a free-standing (110) film of 2 cation layers cut from tetragonal (P42/nmc) ZrO2, indexed on a 3.6 × 3.6 × 5.2 Å cell, with 2 H2O taken up on each face per 26 Å² cell by one-shot HSE06 on r2SCAN+rVV10 orbitals and geometries (remark: not checked against measurements; sensitive to the arrangement of H; the k-mesh can miss a band edge) → Eea relative to the bulk conduction-band edge (mean of both sides) 0.97 eV